DFT results

SrMnI4 in C2/m; r2SCAN+U+rVV10; magnitude of the spin contribution to the manganese magnetic moment in the presence of SOC: 4.65 μ_B
W₂CoCl₁₀ in Cc, #9; r2SCAN+U+rVV10; magnitude of the spin contribution to the cobalt magnetic moment in the presence of SOC: 2.62 μ_B; spin contribution to the total magnetic moment with SOC: 0.94 μB per formula unit
TaRuS4 in Pmn21; r2SCAN+rVV10; magnitude of the spin contribution to the ruthenium magnetic moment in the presence of SOC: 0.57 μ_B
MnSnBr4 in C2/m; r2SCAN+U+rVV10; magnitude of the spin contribution to the manganese magnetic moment in the presence of SOC: 4.56 μ_B
FeRh₂Sb in I4/mmm, #139; r2SCAN; magnitude of the spin contribution to the rhodium magnetic moment in the presence of SOC: 0.25 μ_B; magnitude of the spin contribution to the iron magnetic moment in the presence of SOC: 3.21 μ_B; spin contribution to the total magnetic moment with SOC: 3.60 μB per formula unit
UHTeBr in R3m; r2SCAN+rVV10; magnitude of the spin contribution to the uranium magnetic moment in the presence of SOC: 1.65 μ_B; magnitude of the spin contribution to the tellurium magnetic moment in the presence of SOC: 0.16 μ_B; spin contribution to the total magnetic moment with SOC: 1.91 μB per formula unit
Sn₂Mn₃ in Pnma, #62; r2SCAN; magnitude of the spin contribution to the tin magnetic moment in the presence of SOC: 0.14 μ_B; spin contribution to the total magnetic moment with SOC: 10.60 μB per formula unit
IrAg₂F₈ in C2/m, #12; r2SCAN+rVV10; magnitude of the spin contribution to the silver magnetic moment in the presence of SOC: 0.02 μ_B; magnitude of the spin contribution to the iridium magnetic moment in the presence of SOC: 0.67 μ_B; magnitude of the spin contribution to the fluorine magnetic moment in the presence of SOC: 0.06 μ_B; spin contribution to the total magnetic moment with SOC: 1.53 μB per formula unit